1. α-Al2O3 [R-3c], C on Al's site next to N on O's site, charge -1, spin 1/2, about C1 symmetry, nucleus: O with 1 C at 1.44 Å and 3 Al at 1.95 to 2.12 Å, 1.44 Å from the atom with the most spin: HSE06 (remark: this charge is never the stable one) isotropic ¹⁷O hyperfine coupling a -15.2 MHz, axial ¹⁷O hyperfine coupling b (A∥ = a + 2b) -10.3 MHz, quadrupole coupling eQVzz/h of ¹⁷O -8.58 MHz, field-gradient asymmetry η 0.29, net spin on the atom (in its Voronoi cell) 0.052 electrons, net s spin on the atom (in its PAW sphere) 0.001 electrons
2. monoclinic HfO₂ [P2₁/c, No. 14], substitutional titanium on the hafnium site adjacent to the oxygen vacancy, charge -1, spin 1/2, on the O site with 3 Hf at a mean 2.08 Å, about C1 symmetry, nucleus: O with 3 Hf at 2.10 to 2.22 Å and 1 Ti at 2.19 Å, 2.19 Å from the atom with the most spin: r²SCAN on HSE06 geometries (remark: in a test radical the isotropic part was over 25% off the all-electron value) isotropic ¹⁷O hyperfine coupling a 1.78 MHz, axial ¹⁷O hyperfine coupling b (A∥ = a + 2b) 2.11 MHz